Task: estimate the r2SCAN result for a Zn atom (bonded to 4 O; 3.77 Å from the defect) at interstitial H (charge +1; as a hydroxyl; nearest metals Ga at 2.3 Å, Ga at 2.7 Å, Zn at 2.7 Å, In at 2.8 Å and Zn at 3.0 Å) in a-InGaZnO4 cooled at a rate of 270 × 10¹² K/s (remark: such values missed their lab check; a learned potential made the glass).
Answer: nuclear quadrupole coupling constant C_Q of ⁶⁷Zn -25.7 MHz and electric-field-gradient (EFG) asymmetry η 0.81